According to HSE06, a P dopant on a N site paired with a Fe dopant on a Ga site in wurtzite GaN (charge +1, spin 2, about C3v symmetry, nucleus: Ga with 3 N at 1.92 to 1.93 Å and 1 P at 2.26 Å, 3.71 Å from the atom with the most spin, mean of 3 alike) (remark: may be spin-contaminated; the isotropic part lacks core polarization) has an A_iso(⁶⁹Ga) of 8.43 MHz and a ⁶⁹Ga anisotropic hyperfine parameter b (A∥ = a + 2b) of 1.21 MHz.